DFT results

[DFT-PBEsol] Au (space group Fm-3m), in shear on (111) along [-1-12], other stresses relaxed: Cauchy shear stress τ under 1.4% shear deformation = 0.23 GPa, Cauchy shear stress τ under 3.5% shear deformation = 0.67 GPa, Cauchy shear stress τ under 7% shear deformation = 1.52 GPa
[transition-state theory on PBEsol with r2SCAN+rVV10's prefactor] single Cu adatom on a single pseudomorphic layer of Pt on Ir(111) (remark: not checked against measurements; the added element's arrangement is assumed; only a scale, as the barrier is under 3 kT): jump rate per path along the easiest diffusion direction at 400 °C = 1.3e+11 s⁻¹
[rev-vdW-DF2//r2SCAN+rVV10] Si(111) surface with each topmost Si atom bonded to one H atom, etch step (*Si)3Si• + FNO(g) → (*Si)3SiF + NO(g) (the dangling bond taking F from FNO), 1.15 nm² cell (remark: r2SCAN+rVV10 missed its lab check on barriers; no saddle was found; other bonds change too; semilocal DFT tends to lower or remove radicals' barriers): overall activation barrier including desorption (largest uphill energy difference from any state to a later one) = 0.60 eV
[transition-state theory on rev-vdW-DF2//r2SCAN+rVV10] bare tungsten(110), reaction HfCp(NMe2)3 → Hf(C5H5)(NMe2)2* + NMe2* (HfCp(NMe2)3 = (cyclopentadienyl)tris(dimethylamido)hafnium) at a full inhibitor layer of iodoethane (bound by EtI → C2H4* + I* + ½ H2; 2.7 per nm²), 1.48 nm² cell, gas at 10 Pa (remark: not checked against measurements; the inhibitors move aside, over an unknown barrier; with estimated vibrations): log10 of the forward rate constant from the adsorbed state (s⁻¹) at 250 °C = -12.3
[r2SCAN+rVV10] 3-cation-layer α-Al2O3(01-12) slab (corundum, R-3c) in vacuum, indexed on a 4.8 × 4.8 × 13.0 Å cell, bare (remark: not checked against measurements): average metal–oxygen bond distance for O bonded to 3 cations on the side with the lower vacuum level = 1.84 Å, average Bader charge of 3-fold cation-coordinated oxygen at the lower-vacuum-level surface = -1.65 e, average metal–oxygen bond distance for O bonded to 4 cations on the side with the lower vacuum level = 1.93 Å, average Bader charge of 4-fold cation-coordinated oxygen at the lower-vacuum-level surface = -1.68 e
[DFT-HSE06] sinoite (Si2ON2), S(O): photoluminescence linewidth at 300 K for recombination of a conduction-band electron with the defect in charge state +1 = 0.69 eV
[rev-vdW-DF2] benzaldehyde adsorbed on TiN(111), with a full layer of O in the places of the next N, coverage 1.08 per nm², intact (remark: not checked against measurements; an idealized termination; a bond of the surface opens): electronic adsorption energy ΔE_ads, exothermic negative = -0.90 eV
[LAK on r2SCAN geometries] In2O3 in the amorphous state, In atom (bonded to 6 O at 2.10 to 2.27 Å), defect-free, quenched sample 2 (remark: such values missed their lab check, which had only other elements; a learned potential made the glass; the sign means little, as η is near 1): indium-115 quadrupolar coupling C_Q = -128 MHz
[r2SCAN+rVV10] Os-for-W substitution in a freestanding 2H-phase WSe2 monolayer (remark: such values missed their lab check): (0/−) charge transition level above the VBM = 1.75 eV, (0/−) charge transition level below the CBM = -0.05 eV, Fermi-level position of the 0/-1 charge-state transition, with the vacuum level as zero = -3.60 eV
[PBEsol on r2SCAN geometries] InAs (space group F-43m), slip by 1/2[1-10] on the (111) plane, in the shuffle set, with 10×10²⁰ free holes per cm³ (remark: not checked against measurements): unstable SFE with both in-plane and out-of-plane relaxation = 637 mJ/m²
[r2SCAN+rVV10] GaF3 (amorphous), top Ga atom (originally bonded to 5 F) carrying 2 hfac (the surface has 2 F fewer), 1.39 nm² cell (remark: crowded by its periodic images; one site of one small amorphous model): Bader atomic charge of Ga = 2.18 e, Q_Bader(ligands, total) = -1.35 e, distance the Ga atom is displaced outwards = 0.60 Å, shortest Ga-surface bond distance, d_min = 1.93 Å, remaining back-bond count of the Ga atom to the surface = 3
[r2SCAN+rVV10] α-cristobalite SiO2(101) surface with 4.9 single silanols/nm², etch step (*O)3Sn(OH) + HF(g) + H2O(g) → (*O)3SnF + H2O(g) + H2O(g) (HF replacing OH, with H2O as the proton's relay; Sn in place of the reacting Si atom), 1.63 nm² cell (remark: this method missed its lab check on barriers; a barrierless path may exist; a higher saddle may lie on the way; the saddle covers only a later part of the step; the saddle covers only part of the step): E_a,rev (from adsorbed products) = 0.08 eV
[rev-vdW-DF2] SiI2N(CH3)2(ads) on NbSi2(10-12) with Si termination (remark: some starts fell apart, so it may be short-lived): length of the longest Si-I bond within the adsorbed species = 2.63 Å
[rev-vdW-DF2] the reaction Ru(Me-amd)2(CO)2* → Ru(Me-amd)2(CO)* + CO* on Al-terminated RuAl(100), Me-amd: N,N'-dimethylacetamidinate (remark: this method puts whole depositions too far uphill): reaction energy with each species adsorbed separately = -2.17 eV
[RPBE + transition-state theory with r2SCAN vibrations] Al vacancy on Al/Cu-terminated D513 Cu2Al3(10-10), ideal cut, lowest-energy termination (remark: the same calculation in r2SCAN missed its lab check on pure metals' adatoms; its lowest form is Cu vacancy plus Cu on Al's site; a lower form of the defect may exist; this ideal face wouldn't be stable in equilibrium): decimal logarithm of the defect diffusivity in cm²/s for surface migration across [010] at 300 °C = -15.3, log10(δD_s / cm³ s⁻¹) at 100 °C across [010], stoichiometric crystal = -35.5, log10(δD_s / cm³ s⁻¹) at 300 °C across [010], stoichiometric crystal = -25.9, log10(δD_s / cm³ s⁻¹) at 400 °C across [010], stoichiometric crystal = -23.3
[r2SCAN+rVV10] polar orthorhombic (Pca21) Hf0.5Zr0.5O2 with Ti on 6.25% of the cation sites, (111) film at -1% biaxial strain, one quasi-random Hf15Zr15Ti2O64 cell: V per cation = 32.80 Å^3, average polar anion displacement relative to the fluorite structure = 0.293 Å, (σ_xx + σ_yy)/2 with z along the plane normal, tensile positive = -4.1 GPa
[r2SCAN on r2SCAN+rVV10 geometries] hydroxylated (0001) slab of hexagonal La2O3 (OH coverage: 10.0 nm⁻²), Hf atom (in C6H16HfN2; bonded to 2 N, and to 3 O of the surface) of the adsorbed product of the step O-H* + O-Hf(NEtMe)3* → (O)2Hf(NEtMe)2* + HNEtMe (earlier: Hf(NEtMe)4 binds at O-H and loses NEtMe as HNEtMe), coverage 0.83 per nm² (remark: one of several forms of this termination; the surface is metastable, as it has a lower form; the product may have lower forms; a little less sure, as it converged slowly): Bader charge on Hf in the core-hole state, including the charge of the hole = 2.52 e, Bader electron gain ΔN of the adsorbate in response to core ionization (overestimates the transferred charge) = 0.49
[DFT-PBEsol] Sb adatom on Cu(100) (remark: not checked against measurements): energy of adsorption from the free atom (negative for stable adsorption) = -4.024 eV
[ωB97M-V without VV10//ωB97X-D3(BJ)] gaseous Ru(C6H6), name: (benzene)ruthenium (remark: not checked against measurements): orientationally averaged static electronic polarizability = 14.9 Å^3
[DFT-r2SCAN] β-Si3N4 (space group P6_3/m), B(Si), charge 0, Cs symmetry: ⟨d(B–N)⟩ (defect B, 3 neighbors, 84-site cell, 1 k-point) = 1.584 Å, net integrated spin magnetization = 1 μB
[DFT-r2SCAN] Al vacancy in the terminating Al layer of C2/m CuAl(11-1), top atoms shifted to the lowest form found in the cut's own cell, cell with β = 125° (remark: not checked against measurements; this form of the face wouldn't be stable in equilibrium; the path runs obliquely to this direction): Vineyard pre-exponential factor of the jump rate across [1-10] = 27 THz, modulus of the imaginary normal-mode frequency at the saddle-point configuration, across [1-10] = 2.5 THz
[PBE0-D3(BJ)//ωB97X-D3(BJ)] dipolar dissociation (DD) channel e⁻ + OsF4 → F⁻ + [OsF3]⁺ + e⁻ (gas phase) (remark: not checked against measurements; a ground state's spin is unsure): thermodynamic threshold (T = 0 K) = 10.74 eV
[DFT-r2SCAN] Ge (space group Fd-3m), under a constant hydrostatic tension of 2 GPa, in tension along [100], other stresses relaxed, stress and strain counted from the hydrostatic state (remark: not checked against measurements): ideal tensile strength (first maximum of the true stress) = 16.4 GPa, engineering strain corresponding to the ideal tensile strength = 27.5 %
[PBE0-D3(BJ)] gas-phase reaction SnHMe3 → SnHMe2 + Me: Sn-C bond length to the leaving ligand in the reactant = 2.146 Å, cumulative Wiberg-Mayer bond order of the leaving ligand to the remaining fragment = 0.89, reciprocal of the compliance constant of the bond that breaks = 214 N/m, net Bader charge on the leaving group in the reactant = -0.39 e, vertical electronic dissociation energy (unrelaxed fragments) = 331 kJ mol⁻¹
[ωB97M-V//ωB97X-D3(BJ)] gas-phase dissociation Mo(MeCp)(CO)(NO)⁺ → Mo(MeCp)(NO)⁺ + CO (remark: not checked against measurements; the double hybrid and the other functionals disagree; spin-contaminated): dissociation energy at 0 K = 1.28 eV
[scalar-relativistic r2SCAN] an isolated pair of neutral K and Fe atoms, lowest electronic state found, the interaction energy over the bare nuclei's repulsion (remark: not checked against measurements): Coulomb screening function at an internuclear distance of 1.8 Å = 0.000552, Coulomb screening function at an internuclear distance of 2 Å = 0.000227, Coulomb screening function at an internuclear distance of 2.2 Å = 1.3e-05, Coulomb screening function at an internuclear distance of 2.4 Å = -0.000139
[DFT-HSE06] wurtzite GaN (space group P63mc), Tc on Ga's site, in its lowest form at each charge (remark: not checked against measurements): lowest principal value of the elastic dipole tensor for q = +2, E_F = E_VBM (positive = expansive) = 1.3 eV, median eigenvalue of P_ij for q = +2 and E_F = E_v (positive = lattice expansion) = 8.1 eV, maximum principal elastic dipole, charge +2, E_F − E_VBM = 0 (positive for expansion) = 8.1 eV
[DFT-r2SCAN] a Ga dangling bond (backed by three N) near the interface of SiO2 on the polar faces of Al0.25Ga0.75N, 0.6 Å into the Al0.25Ga0.75N from interface 1, the metal face, (0001), of Al0.25Ga0.75N against SiO2, total charge 0, reaction: among the atoms of Ga• + HF, a step that breaks O-H and forms O-H (remark: one path at one site in one model; the reactants have a lower arrangement; not checked against measurements): ΔE_IS vs. DB⁰ + HF(g) = -1.02 eV
[ωB97X-D3(BJ)] gaseous SnClBr2, name: dibromochlorotin: internuclear separation R(Sn–Cl) = 2.318 Å, Sn(center)–Br(ligand) distance = 2.459 Å, ∠Br–Sn–Br = 109 deg, θ_Br-Sn-Cl = 107 deg
[HSE06 on r2SCAN geometries] low-density amorphous InGaZnO4 (5.53 g/cm³), O atom (bonded to 1 In and 2 Ga; 3.87 Å from the defect) at interstitial H (charge -1; as H on metal; nearest metals Ga at 1.7 Å, Ga at 2.0 Å, Zn at 2.9 Å, Ga at 2.9 Å and Ga at 3.4 Å) (remark: such values missed their lab check; a learned potential made the glass; usually not the lowest form at this charge; includes a lasting rearrangement of the glass; the sign means little, as η is near 1): ¹⁷O quadrupolar coupling constant C_Q = -3.85 MHz
[transition-state theory on optB88-vdW//r2SCAN+rVV10] amorphous HfO2 film surface with an areal OH density of 6.7/nm², reaction [C2H5S]* + Hf(NMe2)4 → NMe2* + [C2H5S]Hf(NMe2)3 (Hf(NMe2)4 = tetrakis(dimethylamido)hafnium) at a full inhibitor layer of ethanethiol (bound by EtSH + OH* → C2H5S* + H2O; 3.3 per nm²), 1.19 nm² cell, gas at 10 Pa (remark: not checked against measurements; from a constrained structure, not a true saddle; one patch of a glass that a learned potential made; the products lie above the transition state; with estimated vibrations): E_a(from adsorbed state, 250 °C) in the Arrhenius rate law = 0.71 eV, log10 of the forward rate constant from the adsorbed state (s⁻¹) at 250 °C = 6.3, log10 of the fraction of impinging molecules that react at 250 °C = -10.6
[DFT-r2SCAN] amorphous Ga-Zn oxide (Ga:Zn = 2:1), Ga atom (bonded to 4 O; 2.52 Å from the defect) at interstitial H (charge -1; as a hydroxyl; nearest metals Ga at 2.5 Å, Ga at 2.5 Å, Zn at 2.9 Å, Ga at 3.0 Å and Ga at 3.2 Å) (remark: not checked against measurements; a learned potential made the glass; metals trap two of the electrons, and in HSE06 such forms are almost never as stable as charge +1; includes a lasting rearrangement of the glass; without the cell's charged background, about 0.2 eV higher per unit of positive charge; with the core hole its sign may differ): ΔE_B(Ga 1s, initial state) with respect to the pristine-film Ga average = 0.04 eV, initial-state Ga 1s core-level binding energy shift relative to the same atom in the defect-free structure = 0.05 eV